PET-MAD, harmonic (on a structure that the potential relaxed and DFT didn't) run on LiMgNiH6 (space group F-43m), element: H finished: lowest Γ-point optical phonon frequency from a machine-learned potential (negative if imaginary) = 215 1/cm, MLIP highest zone-center phonon frequency without the non-analytical correction = 1818 1/cm, lowest phonon frequency at cell-doubling wavevectors from a machine-learning potential (negative if imaginary) = 128 1/cm, wavenumber of the largest imaginary mode from a machine-learned force field (written as negative, 0 if absent) = 0 1/cm, highest phonon wavenumber calculated with a machine-learning force field = 1818 1/cm, average phonon frequency from a machine-learning interatomic potential = 801 1/cm
r2SCAN+rVV10 run on BeHPO4·5H2O (space group P1, no. 1) finished: E_form = -1.46 eV atom⁻¹
DFT (r2SCAN) run on La2MgRhO6 (space group P21/c) finished: O2 release energy = 3.38 eV per molecule, mass of O2 liberated in step 1 per unit mass of starting material = 1.6 %
DFT (r2SCAN) run on BaFe2Se4 (space group I4/m, no. 87) finished: ρ_calc = 5.14 g/cm^3, cohesive energy (E_coh) = 4.09 eV atom⁻¹
r2SCAN+rVV10 run on Rb2PdBi2 (space group Cmcm, no. 63) finished: calculated Eg = 0.62 eV
r2SCAN+rVV10 run on RbMgSb (space group P-6m2, no. 187) finished: E_form = -0.59 eV atom⁻¹
DFT (r2SCAN) run on EuFeC2 (space group Amm2) finished: FM stabilisation energy against the most favourable competing order = -132 meV per magnetic atom
r2SCAN+U run on Li7Ni3O10 (space group C2/m, no. 12) (remark: the magnetic order is undecided) finished: total magnetic moment per atom = 0.05 μB per atom
r2SCAN+rVV10 run on Cs2S3 (space group Cmc21, no. 36) finished: total magnetic moment per atom = 0.00 μB per atom
DFT-PBEsol run on La13Rh4Sb9Se4 (space group R3, no. 146) finished: ρ_calc = 6.92 g/cm^3, density of states at the Fermi level = 0.29 per eV per atom
hybrid DFT (HSE06) run on Li4CrN3 (space group Ibca, no. 73) finished: calculated min. direct gap = 1.19 eV
DFT (r2SCAN) run on Nb4Se (space group P42/m, no. 84) finished: average volume per atom = 18.6 Å3/atom